{"formula": "Ir(111) (clean surface)", "case": "surface Ir atom (bonded to 9 Ir, and to Si of the adsorbate; 0.1 Å above the adsorbate-free surface's top heavy atom; one of 2 alike) beside intact adsorbed SiCl2, areal coverage of 0.98 per square nanometer", "xc": "PBEsol ΔSCF on r2SCAN+rVV10 geometries", "remark": "its lab check passed, but had no case like this; at best metastable, as a reacted form is lower", "EB(Ir 4f7/2) (EF = 0, calibrated to one experimental line) [eV]": 60.43, "Ir 4f7/2 binding energy shift relative to the substrate peak [eV]": -0.38}